With HSE06, we obtain for Ca2Ga2O2Se3 (P-3m1) a calculated band-gap energy of 0.64 eV.